Calculated properties

reaction Ru(Me-amd)2(CO)2* → Ru(Me-amd)(CO)2* + Me-amd* on Ru(10-15) precovered with 5.9 Si per nm², 1.69 nm² cell, Me-amd: N,N'-dimethylacetamidinate by optB88-vdW//rev-vdW-DF2 (remark: the same calculation in rev-vdW-DF2 missed its lab check on clean surfaces' barriers) → transition-state level on the energy profile, with the gas-phase reactant as zero -3.04 eV, coverage-induced shift of the transition-state energy from its clean-surface value, both relative to the gas phase 2.43 eV
Si3H8* + Cl* → SiH3SiH2SiH2* + HCl* on Si-terminated tetragonal WSi2(112) at a precoverage of 8.0 Cl/nm², supercell area of 1.24 nm² by r2SCAN+rVV10//rev-vdW-DF2 (remark: the same calculation in rev-vdW-DF2 missed its lab check on clean surfaces' barriers; the surface itself rearranges; the layer rearranges into a lower form than its reference; the layer has a lower arrangement that the search missed; the barrier may be too high, as the path starts above the reactants' lowest state; the layer rearranges into a higher form than its reference, and a lower one may exist; may include a further rebuilding of the surface) → energy barrier measured from the isolated adsorbed reactants 1.99 eV, reverse activation energy relative to the separately adsorbed products 0.91 eV
dissociation of adsorbed Rh(hfac)(CO)2 into adsorbed Rh(CF3C(O)CC(CF3)O)(CO)2 and adsorbed H on Rh(211) carrying 11.2 preadsorbed B atoms per nm², 1.78 nm² cell, hfac: hexafluoroacetylacetonate by RPBE//rev-vdW-DF2 (remark: the surface itself rearranges) → reaction barrier measured from the adsorbed reactant 1.48 eV, transition-state level on the energy profile, with the gas-phase reactant as zero 0.93 eV
gaseous TiCl3(hfac)⁺, doublet, cation of: trichloro(hexafluoroacetylacetonato)titanium by ωB97X-D3(BJ) → zero-point energy 1.976 eV
HfSiO4 [I41/amd], Co_Hf, total magnetization (μB): 6 for q = +1, 5 for q = 0 by DD-r2SCAN (remark: the same atoms are lower as another defect; the spin is unsure; a real capture probably passes through an excited state; from an extrapolated curve; such barriers missed their lab check, and real ones can be far lower) → classical hole capture barrier at charge 0 from the configuration coordinate diagram 0.01 eV, Marcus activation energy for hole capture by the defect in charge state 0 0.01 eV
solid Os(cod)(acac)2, hypothetical P21/c molecular crystal with 4 formula units in the primitive cell, packing taken from the Ru analog by rev-vdW-DF2 → mean r(Os–O) 2.084 Å, mean r(Os–C) 2.157 Å, shortest intermolecular O···H distance 2.35 Å, shortest intermolecular hydrogen–hydrogen contact distance 2.13 Å, shortest intermolecular C···H distance 2.77 Å
HfC [Fm-3m], chlorine trapped by the hafnium vacancy by PBEsol on rescaled r2SCAN geometries (remark: not checked against measurements; the lone vacancy reconstructs, with host C displaced off the lattice sites) → log10 of the vacancy-to-host-atom ratio at which half of the chlorine is trapped at 100 °C -84.0, log10 of the vacancy-to-host-atom ratio at which half of the chlorine is trapped at 400 °C -46.1, log10 of the vacancy-to-host-atom ratio at which half of the chlorine is trapped at 800 °C -28.5
hydroxylated α-cristobalite SiO2(101) (single silanols, 4.9 OH/nm²), reaction O-GaEt2* + N2H4 → O-GaEt(NHNH2)* + C2H6 (co-reactant's ligand exchange; following O-H* + GaEt3 → O-GaEt2* + C2H6; the grafted Ga is bonded to one O and one OH of the surface), cell area 1.63 nm² by transition-state theory on r2SCAN+rVV10 (remark: this method missed its lab check on barriers) → base-10 logarithm of the forward reaction rate constant (s⁻¹) from the adsorbed complex at 100 °C -1.1, base-10 logarithm of the forward reaction rate constant (s⁻¹) from the adsorbed complex at 200 °C 1.8, base-10 logarithm of the forward reaction rate constant (s⁻¹) from the adsorbed complex at 300 °C 3.7, base-10 logarithm of the forward reaction rate constant (s⁻¹) from the adsorbed complex at 400 °C 5.1
amorphous InGaZnO4 with 6.9 OH/nm², band of the bend of OH bonded to Ga and In (the highest in wavenumber of 5 such; one mode per cell) at the reacting site after the step O-SiH2(NEt2)* + H2O → O-SiH2(OH)* + HNEt2 (earlier: SiH2(NEt2)2 binds at O-H and loses NEt2 as HNEt2), 1.2 nm² surface cell by rev-vdW-DF2 (remark: such values missed their lab check in r2SCAN+rVV10; one small patch, and a learned potential made the glass; the product may have lower forms) → harm. freq. 1098 1/cm
SiBrCl2 adsorbed on Si-terminated ZrSi2(021) (c < a < b) by rev-vdW-DF2 (remark: this method missed its lab check) → E_f (vs. HCl(g), SiH4(g), HBr(g), H2(g)) -3.54 eV
hydroxylated hexagonal La2O3(0001) at a coverage of 10.0 OH per nm², reaction OH* + H2O2 → OOH* + H2O (surface group's replacement), 1.20 nm² supercell by HSE06-D3(BJ)//r2SCAN+rVV10 (remark: not checked against measurements; a higher saddle may lie on the way; the barrier may be largely the molecule's release from another site; the product isn't quite the equation's) → E_a from the adsorbed state 0.51 eV, relative energy of the transition state (zero = separated reactants) -0.74 eV, reverse activation energy from the adsorbed products 0.01 eV, overall activation energy, largest rise from any state to a later one, with desorption included 0.91 eV
a regular Si atom (as a self-trapping site) near the interface of HfO2/SiO2 on Si0.75Ge0.25(001) strained to Si, 0.2 Å into the amorphous HfO2 from interface 2, the first interface of SiO2 with HfO2, at a site bonded to 4 O by hybrid DFT (HSE06) (remark: one site in one model; shallow levels aren't counted) → charge state stable throughout the band gap of Si0.75Ge0.25 0.00 e
the aqueous cleavage of the Si-Si bond of Si(SiH3)(OH)2-SiH3 (a cluster model of silicon) by HF, 6 further explicit waters, etchant at 1 mol/L, associative path by PBE0-D3(BJ)/SMD//B3LYP-D4 (remark: this method missed its lab check) → ΔG of the reactant complex vs. separated reactants (25 °C) 11.2 kJ/mol, ΔG‡(TS1) vs. separated reactants (Si–F formation, 25 °C) 58.0 kJ/mol, ΔG(INT1, adduct) at 25 °C relative to separated reactants 45.5 kJ/mol, G(INT2) − G(separated reactants) at 25 °C (bond broken, new group on the center) 47.6 kJ/mol, Gibbs free energy change from the separated reactants to the product complex at 25 °C -91.0 kJ/mol
MoCo2B4 [Immm] by r2SCAN + SOC + Boltzmann transport (remark: the same calculation in r2SCAN missed its lab check) → a-axis phonon-limited resistivity at 673 K 29.8 μΩ-cm, electron-phonon resistivity at 673 K along [010] 25.5 μΩ-cm, c-axis phonon-limited resistivity at 673 K 41.6 μΩ-cm, ρ_ph,avg at 673 K (average over directions) 31.0 μΩ-cm
bare bixbyite In2O3(111), O atom (bonded to H and C, and to In of the surface; donating an H bond to O) of intact adsorbed MeOH, coverage 0.56 per nm² by HSE06 ΔSCF on r2SCAN+rVV10 geometries → BE(O 1s) relative to E_vac of the surface prior to adsorption (single-line experimental calibration) 538.27 eV, ΔE_B(O 1s) relative to the substrate line 3.37 eV
α-Al2O3, Cu_i, total magnetization (μB): 1 for q = +2, 0 for q = +1 by DFT (r2SCAN) (remark: such barriers missed their lab check, and real ones can be far lower) → Marcus activation energy for electron capture by the defect in charge state +2 2.49 eV, Marcus activation energy for hole capture by the defect in charge state +1 0.10 eV
indium zinc oxide (amorphous, 1 In per 3 Zn), O atom (bonded to 1 In and 3 Zn at 1.95 to 2.09 Å), pristine structure from quench run 7 by HSE06 on r2SCAN geometries (remark: such values missed their lab check; a learned potential made the glass) → ¹⁷O quadrupole coupling constant (C_Q) 2.28 MHz
silver-containing Σ = 7 (321)[-111] symmetrical tilt boundary in body-centred cubic Mo, substituted for Mo, areal solute concentration 1.08 atoms/nm² by DFT (r2SCAN) → d_min(Ag-Mo) 2.77 Å, Bader charge of the Ag solute -0.47 e, grain boundary expansion relative to the clean boundary, measured along the boundary normal 0.02 Å
intermediate local minimum on the PES of the gas-phase insertion SiHCl3 + GeH2 → GeH3SiCl3, S = 0, old bonds retained and new bonds formed, not on the reaction path by r2SCAN-D4//ωB97X-D3(BJ) (remark: not checked against measurements) → H(298 K) − ΣH(free reactants, 298 K) -66.8 kJ/mol
wurtzite CdSe, space group P6₃mc (No. 186), doped with Ga at 2.78% of the Cd sites (4.9×10^20 cm^-3), regular array of uncharged dopant atoms, r2SCAN+rVV10-optimized cell of the undoped host, spin-orbit effects omitted by TASK on r2SCAN geometries (remark: the same calculation in HSE06 missed its lab check; the mass is rough, as the band is strongly mixed) → electron optical mass 0.380 m_0, ħω_p 1.33 eV
β-Si3N4(0001) slab terminated by 6.0 NH2 and 6.0 NH per square nanometer of surface, C atom (in a molecule with no bond to the surface; bonded to 3 H and C) of intact adsorbed Si(nPr)(OMe)3, surface concentration Γ = 0.67 nm⁻² by HSE06 ΔSCF on r2SCAN+rVV10 geometries (remark: not checked against measurements) → core-level C 1s binding-energy shift (relative to C bonded to 3 H and C in gaseous Si(nPr)(OMe)3) -1.06 eV
Al(C2H5)Cl adsorbed on Al/Cu-terminated θ-CuAl2(101) by rev-vdW-DF2 → closest Al(ads)–Cu(surf) contact 2.37 Å, shortest bond between an Al atom of the adsorbate and an Al atom of the surface 2.79 Å, closest Cl(ads)–Al(surf) contact 2.62 Å, Al–C bond distance in the adsorbate 1.97 Å, C–H bond distance in the adsorbate 1.10 Å, intramolecular C–C bond length of the adsorbed species 1.53 Å
reaction SiH2(NH2)-SiH3 + HF in water that cleaves the Si-Si bond (cluster model of Si-rich nitride), 3 additional explicit H₂O, etchant at 1 mol L⁻¹, associative reaction path by DLPNO-CCSD(T)/CBS//B3LYP-D4 plus ωB97M-V/SMD solvation (remark: this method missed its lab check; in ωB97M-V/SMD it lies below a neighboring minimum, so is no barrier from that side) → G_rel of the 4th TS (2 hydrogen transfers, 25 °C, zero at separated reactants) 34.0 kJ/mol
clean (101)-oriented anatase-type TiO2 surface, C atom (in C9H21O3Ti; bonded to H, O and 2 C; C-O 1.45 Å, C-C 1.51 to 1.52 Å; one of 2 alike) of the adsorbed product of the step Ti(OiPr)4 → Ti(OiPr)3* + OiPr*, surface concentration Γ = 0.86 nm⁻² by PBEsol ΔSCF on r2SCAN+rVV10 geometries (remark: not checked against measurements; the product may have lower forms) → core-level C 1s binding-energy shift (relative to C bonded to H, O and 2 C in gaseous Ti(OiPr)4) 0.14 eV
V_O–H complex near the o-Hf0.5Zr0.5O2(100)/a-SiO2 interface, located 1.8 Å inside the orthorhombic Hf0.5Zr0.5O2 layer from interface 1 by DFT (r2SCAN) (remark: one site in one model; the defect moves or rebonds away from this site; the passivant doesn't stay bonded at the defect; a nearby site is lower; a lower state of another sort isn't counted; includes a wider rearrangement of the stack; its depth differs with its charge; not checked against measurements) → binding energy (positive if bound) relative to interstitial H 6.2 Å into the orthorhombic Hf0.5Zr0.5O2 (Fermi level at the VBM of orthorhombic Hf0.5Zr0.5O2) -0.31 eV, binding energy (positive if bound) relative to interstitial H 6.2 Å into the orthorhombic Hf0.5Zr0.5O2 (Fermi level at mid-gap of orthorhombic Hf0.5Zr0.5O2) -0.31 eV
hydroxylated m-ZrO2(-111) at a bridging OH coverage of 4.5 nm⁻², surface O atom (bonded to H and Zr; accepting an H bond from N; 0.4 Å above the adsorbate-free surface's top heavy atom) beside intact adsorbed benzotriazole, surface concentration Γ = 0.75 nm⁻² by r2SCAN ΔSCF on r2SCAN+rVV10 geometries (remark: its lab check passed, but had no case like this; at best metastable, as a reacted form is lower; a bond of the surface opens) → BE(O 1s) relative to E_vac of the surface prior to adsorption (single-line experimental calibration) 535.99 eV, ΔE_B(O 1s) relative to the substrate line 1.33 eV, O 1s core-level shift excluding final-state screening, relative to the same line of the substrate 0.23 eV, screening component of the substrate-referenced oxygen 1s binding-energy shift 1.10 eV
diamond-cubic Ge [Fd-3m], Si on Ge's site next to interstitial H, at the measured lattice, charge 0, spin 1/2, about C3v symmetry, nucleus: Ge with 4 Ge at 2.43 to 2.45 Å, 3.71 Å from the atom with the most spin, mean of 3 alike by DD-PBE0 on HSE06 geometries (remark: this charge is never the stable one; probably depends on the cell's size; the isotropic part lacks core polarization) → ⁷³Ge Fermi contact hyperfine interaction -12.9 MHz, anisotropic ⁷³Ge hyperfine coupling constant b (A∥ = a + 2b) 0.17 MHz
a-Ta2O5, reaction Ta-O + CH3OH → Ta-OCH3 + H-O of one molecule with one Ta-O bond, one typical bond, r = 2.03 Å, θ(Ta–O–Ta) = 130°/135° to it, nearest neighbors of attacked Ta: 6 O, of leaving O: 3 Ta by rev-vdW-DF2 on r2SCAN+rVV10 geometries (remark: barely checked against measurements; a learned potential made the glass; other bonds change too; probably about 0.2 eV too low, to judge by coupled cluster on molecules; the search is unsure in glasses with a metal; the attacked bond doesn't fully break) → E_TS (vs. free gas + empty glass) 2.13 eV
Ga vacancy near the interface of an Al2SiO5 layer on a GaN(0001) substrate, interface 2: N-polar GaN(000-1) against Al2SiO5, site 1.5 Å into GaN with 4 N neighbours by DFT (r2SCAN) (remark: one site in one model; the defect moves or rebonds away from this site; the same calculation in HSE06 missed its lab check) → trap energy E_T − E_V for the +2/+1 transition, with respect to the GaN valence band 1.20 eV, trap energy E_T − E_V for the +1/-1 transition, with respect to the GaN valence band 1.17 eV
BN [F-43m], vanadium atom occupying a B lattice site by r2SCAN with HSE06 band edges (remark: less sure for a partly filled d or f shell; the host's gap may be too narrow; this method missed its lab check) → ε(2+/+) − E_v 0.78 eV, E_c − ε(2+/+) 5.01 eV, ε(+/0) − E_v 2.25 eV, E_c − ε(+/0) 3.54 eV, ε(0/−) − E_v 5.60 eV, E_c − ε(0/−) 0.19 eV
amorphous In-Ga oxide (In:Ga = 1:1), O atom (of a hydroxyl; neighbours In at 2.22 Å (which has 5 O), In at 2.23 Å (5 O), In at 2.23 Å (6 O); H at 1.019 Å; 1.02 Å from the defect) at interstitial H (charge +1; as a hydroxyl; nearest metals Ga at 2.4 Å, In at 2.6 Å, In at 2.6 Å, In at 2.7 Å and In at 2.9 Å), 1 eV broadening, energy scale calibrated to ZnO's measured peak by r2SCAN with a full core hole (remark: such values missed their lab check; a learned potential made the glass) → onset energy of the oxygen K-edge NEXAFS spectrum at the 0.25 Mb level 532.99 eV, O K-edge absorption centroid position in the 528–548 eV window 539.59 eV, O K-edge XANES peak energy (peak 1 of 3) 534.0 eV, O K-edge absorption peak energy (2nd of 3 peaks) 539.9 eV, oxygen K-edge NEXAFS peak position (3rd peak out of 3) 546.2 eV
HBr-adsorbed Cu2O(111) (surface density 4.8 HBr nm⁻², no preadsorbed species), 1.24 nm² supercell by r2SCAN+rVV10 (remark: a rebuilt layer, which a real surface needn't reach) → mean net atomic charge (Bader) of added H with 1 O neighbours 0.62 e, mean H-O bond length for added H bonded to 1 O 0.997 Å